According to r²SCAN, Cu2ZnCdGa2S6 (P1, triclinic) (+1.2% (001) biaxial strain) has a hole mass (harmonic mean over directions) of 0.485 m_e, an energy relative to the unstrained cell of 2.737 meV/atom and a mean in-plane stress, positive in tension of 1.812 GPa.